Simulation summary

Ga2ZnPt2PdZr3 (space group Amm2) | r²SCAN | electric field gradient V_zz at Pd 7.88 ×10²¹ V/m² | palladium electric field gradient (EFG) asymmetry parameter 0.28 | Pd quadrupolar coupling magnitude 126 MHz | highest Pd NQR frequency 37.2 MHz | electric field gradient V_zz at Zn 2.00 ×10²¹ V/m² | zinc electric field gradient (EFG) asymmetry parameter 0.90
Y4Bi3Sb (space group P2/c) | HSE | computed E_g 0.00 eV
GdNaCl4 (space group P-1) | r2SCAN+rVV10 shifted to the HSE06 gap | refractive index at 589 nm in a direction 25° from the b axis 1.73 | RI at 589 nm (vibration direction 43° from a) 1.75 | principal refractive index at 589 nm (axis inclined 27° to c) 1.76
Sn3AuY3 (space group C2/m) | r²SCAN | ρλ along the worst axis 60.5 ×10⁻¹⁶ Ω m²